DFT results

[HSE06 on r2SCAN geometries] Si (space group Fd-3m, #227), ordered alloy with Be substituting for 1 of 16 Si atoms, F-43m Si15Be cell, zero net charge, [111] tensile loading, transverse and shear stresses relaxed (remark: on a coarse k-mesh that may miss the band edges): E_g at the highest stress reached in r2SCAN (highest filled to lowest empty state, 0 if the impurity supplies carriers) = 0.00 eV